Cd5HgTe6 (cadmium mercury telluride) (C2/m, no. 12), at 1 GPa by DFT-PBE (remark: doubtful) → density of states within about 0.4 eV of the Fermi level 0.243 states/eV per atom